Computed values

According to r2SCAN+rVV10, a rearranged form of fluorinated α-Al2O3(1-102), with terminal F and bridging F, after replacing 4.9 O per nm² by 2 F each (A = 1.22 nm² per surface cell) (remark: a rebuilt layer, which a real surface needn't reach; from a provisional projection) has a mean F-Al ICOHP (added F bonded to 2 Al) of -5.19 eV and a mean F-Al bond order ICOBI (added F bonded to 2 Al) of 0.37.